Simulation summary

Calculations on bromine incorporated on the oxygen sublattice in m-HfO2 (energetically preferred configuration in each charge state) with HSE06 hybrid DFT (remark: the supercell may bias an open shell's anisotropy; not checked against measurements) yield a rate of change of formation energy with (001) in-plane biaxial tensile strain at charge 0 of -310 meV/% and a formation energy change per unit tensile strain under [100] uniaxial stress, defect charge 0 of -52 meV/%.

With DD-r2SCAN, we obtain for B on Si's site next to a vacancy of O in alpha-quartz SiO2 (space group P3221) (in its lowest form at each charge) (remark: the supercell may bias an open shell's anisotropy; not checked against measurements) a rate of change of formation energy with (001) in-plane biaxial tensile strain at charge 0 of 41 meV/%, a rate of change of the formation energy with uniaxial-stress tensile strain along [100], q = 0, lowest value over orientations of 8 meV/% and a maximum ∂E_form/∂ε over orientations, uniaxial tension along [100] with lateral relaxation, charge state 0 of 35 meV/%.

With DD-r2SCAN, we obtain for the vacancy-phosphorus pair (V_N–P_Si) in β-Si3N4 (energetically preferred configuration in each charge state) (remark: the supercell may bias an open shell's anisotropy; not checked against measurements) a change in formation energy per unit tensile biaxial strain in the (001) plane for charge state -3 with the Fermi level at the valence band maximum of -76 meV/%, a lowest slope of formation energy vs. tensile strain among defect orientations, uniaxial stress along [100], charge -3, Fermi level at the valence band maximum of -38 meV/% and a maximum strain derivative of the defect formation energy over orientations, uniaxial tension along [100], charge state -3, Fermi level at the VBM of 5 meV/%.

With r2SCAN meta-GGA, we obtain for F on O's site next to a vacancy of O in theta-Al2O3 (space group C2/m) (in its lowest form at each charge) (remark: the supercell may bias an open shell's anisotropy; not checked against measurements) a rate of change of formation energy with (001) in-plane biaxial tensile strain at charge 0 of 46 meV/% and a formation energy change per unit tensile strain under [100] uniaxial stress, defect charge 0 of -13 meV/%.

With HSE06 hybrid DFT, we obtain for W on Ga's site in InGaZnO4 (space group P2/m) (with its cations ordered, in its lowest form at each charge) (remark: the supercell may bias an open shell's anisotropy; not checked against measurements) a change in formation energy per unit tensile biaxial strain in the (001) plane for charge state +1 with the Fermi level at the valence band maximum of 38 meV/% and a slope of defect formation energy vs. tensile strain, uniaxial stress along [100], charge +1, Fermi level at the valence band edge of 10 meV/%.